W(110) (clean surface), tetraisopropoxohafnium adsorbed, supercell area of 1.48 nm² / r2SCAN+rVV10 / adsorption energy for molecular (undissociated) adsorption, negative if favorable -4.01 eV
amorphous SiO2 with 4.1 OH per 100 Å² of surface, RuO4 adsorbed on a full inhibitor layer of CF3COOH (bound by CF3COOH + OH* → C2O2F3* + H2O; 3.4 per nm²), supercell area of 1.45 nm² / rev-vdW-DF2//r2SCAN+rVV10 (remark: not checked against measurements; one patch of a glass that a learned potential made; the slab has a lower form) / adsorption energy for molecular (undissociated) adsorption, negative if favorable -0.32 eV
amorphous HfO2 with 6.7 OH per 100 Å² of surface, HfCl4 adsorbed on a full inhibitor layer of acetylacetone (enol) (bound by Hacac + OH* → C5H7O2* + H2O; 3.3 per nm²), supercell area of 1.19 nm² / optB88-vdW//r2SCAN+rVV10 (remark: not checked against measurements; one patch of a glass that a learned potential made; the adsorbed precursor has a lower state, perhaps behind a barrier) / adsorption energy for molecular (undissociated) adsorption, negative if favorable -0.70 eV
amorphous Al2O3 with 7.2 OH per 100 Å² of surface, MoCl5 adsorbed on a full inhibitor layer of pyrrole (bound by pyrrole + OH* → C4H4N* + H2O; 2.7 per nm²), less one molecule per cell,, supercell area of 1.11 nm² / rev-vdW-DF2//r2SCAN+rVV10 (remark: not checked against measurements; one patch of a glass that a learned potential made; the slab has a lower form) / adsorption energy for molecular (undissociated) adsorption, negative if favorable -1.47 eV
a-Si3N4 with 4.3 NH2/nm² and 4.3 NH/nm², MoO2Cl2 adsorbed on a full inhibitor layer of acetic acid (bound by AcOH + NH2* → C2H3O2* + NH3; 4.3 per nm²), supercell area of 1.16 nm² / r2SCAN+rVV10 (remark: not checked against measurements; one patch of a glass that a learned potential made; the slab has a lower form) / adsorption energy for molecular (undissociated) adsorption, negative if favorable -1.01 eV
Ru(0001) (clean surface), RuO4 adsorbed on a full inhibitor layer of isopropanol (bound by iPrOH → C3H7O* + ½ H2; 3.8 per nm²), supercell area of 1.57 nm² / r2SCAN+rVV10 (remark: not checked against measurements; the inhibitors move aside, over an unknown barrier) / adsorption energy for molecular (undissociated) adsorption, negative if favorable -4.68 eV
TiN (100), bare, WF6 adsorbed on a full inhibitor layer of bis(dimethylamino)dimethylsilane (bound by SiMe2(NMe2)2 → SiC4H12N* + C2H6N*; 1.1 per nm²), less one molecule per cell,, supercell area of 1.78 nm² / rev-vdW-DF2//r2SCAN+rVV10 (remark: not checked against measurements; its electronic state is in doubt) / adsorption energy for molecular (undissociated) adsorption, negative if favorable -3.24 eV
Mo(110) (clean surface), MoO2Cl2 adsorbed on a full inhibitor layer of benzotriazole (bound by benzotriazole → C6H5N3*; 2.0 per nm²), supercell area of 1.54 nm² / r2SCAN+rVV10 (remark: not checked against measurements) / adsorption energy for molecular (undissociated) adsorption, negative if favorable -3.21 eV